Computed values

With r²SCAN, we obtain for the (1 1 0) surface plane of Ti2CN (space group P4/mmm) (12.9 Å thick layer) a surface energy σ of 1.6 J/m².

Calculations on the (0 0 1) surface plane of cadmium monoantimonide (CdSb) (space group Pbca) (8.5 Å thick layer) with r²SCAN (remark: doubtful: it includes the strain energy of another functional's geometry) yield a surface energy σ of 0.3 J/m².

Calculations on the (0 1 0) surface plane of scandium indium aluminum nitride (Sc2In3AlN6) (space group C2/m) (14.4 Å thick layer) with r²SCAN yield a surface energy σ of 2.1 J/m².

With GGA-PBEsol, we obtain for the (0 0 1) surface plane of titanium mononitride (TiN) (8.4 Å thick layer) a surface energy σ of 1.6 J/m².